Within r2SCAN, the (001) surface of BaB3C2N (space group Cmcm) is found to have a WF of 2.21 eV.